First-principles data

1. amorphous multicomponent oxide with In, Ga and Zn cations in a mole ratio of 1:3:2, O atom (bonded to 2 Ga and 1 Zn; 3.40 Å from the defect) at interstitial H (charge +1; as a hydroxyl; nearest metals Zn at 2.4 Å, In at 2.5 Å, Zn at 2.6 Å, Ga at 2.8 Å and Zn at 3.5 Å): r²SCAN (remark: not checked against measurements; a learned potential made the glass; without the cell's charged background, about 0.2 eV higher per unit of positive charge; with the core hole its sign may differ) initial-state O 1s core-level shift (CLS) from the mean O binding energy in the defect-free film 0.32 eV, initial-state chemical shift of the O 1s XPS binding energy from the same atom's defect-free value 0.07 eV
2. H-passivated Si(100)-2×1 surface made up of H–Si–Si–H dimers, band of the rock of CH3 bonded to Al (the higher in wavenumber of 2 such; one mode per cell) at the reacting site after the step Si-H* + AlMe3 → Si-AlMe2* + CH4, computational cell 1.2 nm² in area: GGA-PBEsol (remark: not checked against measurements; the product may have lower forms; rough, from few k-points) IR band intensity per simulation cell (sum over both field directions parallel to the surface) 54 km/mol
3. tantalum (Ta) in #229, substitutional Y on the Ta site at the 1/2⟨111⟩ screw dislocation, 1/2⟨111⟩ dislocation, line along ⟨111⟩, one defect every 8.5 Å along the dislocation: GGA-PBEsol (remark: the same calculation in r2SCAN missed its lab check) dislocation binding energy E_b (E_b > 0 means attraction) 0.42 eV
4. gas-phase dissociative electron attachment e⁻ + Ta(CH2SiMe3)Cl4 → Ta(CH2SiMe3)Cl3⁻ + Cl: PBE0-D3(BJ)//ωB97X-D3(BJ) (remark: not checked against measurements; a ground state's spin is unsure) thermochemical reaction threshold ΔE(0 K) 2.52 eV
5. non-crystalline In-Ga oxide of metal composition In:Ga = 2:1, O atom (bonded to 1 In and 2 Ga; 3.17 Å from the defect) at interstitial H (charge -1; as H on metal; nearest metals In at 1.9 Å, In at 1.9 Å, Ga at 2.6 Å, In at 3.2 Å and Ga at 3.3 Å): r²SCAN (remark: not checked against measurements; a learned potential made the glass; usually not the lowest form at this charge; includes a lasting rearrangement of the glass; without the cell's charged background, about 0.2 eV higher per unit of positive charge; with the core hole its sign may differ) initial-state O 1s core-level shift (CLS) from the mean O binding energy in the defect-free film -0.46 eV, initial-state chemical shift of the O 1s XPS binding energy from the same atom's defect-free value 0.12 eV
6. SiO2 on Si0.75Ge0.25(001) strained to Si, Si dangling bond (backed by two Si and one Ge, a model of the Pb1 centre) near the interface, 1.0 Å into the Si0.75Ge0.25 from interface 1, total charge 0, reaction: Si-F → bare Si + F in a nearby bond: r²SCAN (remark: one path at one site in one model; the bonds that change differ from those named; not checked against measurements) E_a,fwd 2.20 eV, reverse activation energy 0.38 eV, energy of reaction (final minus initial state) 1.82 eV
7. Nb in Im-3m, Y on Nb's site: r²SCAN (remark: not checked against measurements) Y defect formation energy (reference: elemental bulk Y) 1.56 eV
8. clean InP(110) surface, reaction Sb(CH3)3(g) → Sb(CH3)2* + CH3* (dissociative adsorption; Sb(CH3)2 goes to the P atom and CH3 to the In atom) at two bonded surface atoms (bare In and bare P), simulation box cross-sectional area: 1.47 nm2: r2SCAN+rVV10 ZPE correction to the activation energy relative to the adsorbed state -0.05 eV, change in zero-point energy from the separated reactants to the transition state -0.02 eV, ΔZPE of adsorption prior to reaction 0.04 eV, zero-point correction to the reaction energy from the separated reactants to the product 0.00 eV
9. As on Ga's site with added H near the interface of Al2O3 on cation-terminated In0.5Ga0.5As(001), In₀.₅Ga₀.₅As side, 0.6 Å from interface 1, i.e. the upper (001) face of In₀.₅Ga₀.₅As with cation termination meeting Al₂O₃: HISS (remark: one site in one model; the passivant doesn't stay bonded at the defect; includes a wider rearrangement of the stack; the same calculation in HSE06 missed its lab check) energy of the +3/+1 transition level relative to the valence-band edge of In₀.₅Ga₀.₅As 0.02 eV
10. the aqueous cleavage of the Hf-O bond of HfF3-OHf(OH)3 (a cluster model of HfO2) by water, 3 further explicit waters, in pure water, hydrolysis: ωB97M-V/C-PCM//B3LYP-D4 (remark: this method missed its lab check; includes the metal's uptake of water; the metal may hold too few waters; forms with a further bridge, which can be much lower, were left out) complexation free energy at 25 °C (reactant complex minus separated reactants) -188.4 kJ/mol, ΔG‡ (Hf–O cleavage, 25 °C, vs. separated reactants) -112.7 kJ/mol, ΔG(separated reactants → product complex) at 25 °C -138.8 kJ/mol
11. hydrogen-terminated Si(001)-2×1 surface, in-plane strain +1.5% (positive = tensile), neutral Te atom on Si's site, slab model with a 2.44 nm² lateral cell: r2SCAN+rVV10 (remark: this method missed its lab check) ΔE_seg(9→1), site H lost to the gas phase as ½ H₂, negative = favourable -1.54 eV
12. TiCl3 adsorbed on Si/Ti-terminated Ti5Si3(0001): r2SCAN+rVV10//rev-vdW-DF2 (remark: the same calculation in rev-vdW-DF2 missed its lab check on binding energies; run without spin, with rev-vdW-DF2's change with spin added; the program warned about an electronic state) harmonic Gibbs free energy of adsorption at 10 Pa and 200 °C -2.95 eV, harmonic Gibbs free energy of adsorption at 10 Pa and 300 °C -2.67 eV, harmonic Gibbs free energy of adsorption at 10 Pa and 400 °C -2.40 eV
13. In vacancy near the pseudomorphic In₀.₅Ga₀.₅As/InP(001) interface, depth 6.7 Å in InP from interface 1, 4 P nearest neighbours: HISS (remark: one site in one model; the defect moves or rebonds away from this site; the same calculation in HSE06 missed its lab check) energy of the +3/+1 transition level relative to the valence-band edge of In₀.₅Ga₀.₅As 0.05 eV, energy of the +1/-3 transition level relative to the valence-band edge of In₀.₅Ga₀.₅As 0.74 eV
14. Cl transport along the (101̄2)/[12̄10] symmetric tilt grain boundary in hexagonal close-packed Ru: GGA-PBEsol (remark: the same calculation in r2SCAN missed its lab check) segregation energy from the energetically most favorable site in bulk ruthenium (negative if exothermic) -1.09 eV
15. the aqueous cleavage of the Si-O bond of SiF3-OZr(OH)3 (a cluster model of a silicate of Zr) by OH⁻, 3 further explicit waters, etchant at 1 mol/L, associative path: ωB97M-V/SMD//B3LYP-D4 (remark: this method missed its lab check; includes the metal's uptake of water; the metal may hold too few waters; forms with a further bridge, which can be much lower, were left out) electronic energy of the entrance-channel complex relative to the separated-reactant asymptote -162.2 kJ/mol, E_elec rel. to isolated reactants (TS1, Si-O formation/H transfer) -144.7 kJ/mol, E_el(INT1, adduct) − E_el(separated reactants) -188.9 kJ/mol, second-step (2 H transfers) transition-state electronic energy relative to the reactants at infinite separation -135.5 kJ/mol, INT2 (adduct) electronic energy relative to infinitely separated reactants -173.3 kJ/mol, E_rel(TS3) vs. separated reactants, Si-O forming, one H transferred -146.9 kJ/mol
16. InAl₃P₄ in #215, boron substitutional on phosphorus (B_P), ordered phase of the alloy, optimal growth conditions for incorporation, chemical potentials of -0.25 eV (B) and -0.76 eV (P) relative to their elemental references: r2SCAN with HSE06 band edges (remark: not checked against measurements) formation energy in the +1 charge state with the Fermi level at the valence band maximum 3.55 eV, formation energy in the 0 charge state with the Fermi level at the valence band maximum 3.70 eV, formation energy in the -1 charge state with the Fermi level at the valence band maximum 4.41 eV, formation energy in the -2 charge state with the Fermi level at the valence band maximum 5.68 eV, energy of defect formation with the Fermi level at the gap centre 3.21 eV